First-principles data

Tc2P3 (C2/m) by r2SCAN -> net spin moment 0.00 μB/atom
hexagonal CsSb4O6I (P6/mmm) by vdW-DF3-opt2 -> net spin moment 0.00 μB/atom
monoclinic CaGeCl4 (P2/c) by vdW-DF-cx -> net spin moment 0.00 μB/atom
β-silylpotassium (Pnma) by r2SCAN -> net spin moment 0.00 μB/atom